Computed values

hexagonal GeSi in P6_3mc by DFT-r2SCAN -> D_calc 3.93 g cm⁻³, energy relative to competing phases 19 meV/atom, crystal binding energy relative to isolated atoms 4.25 eV per atom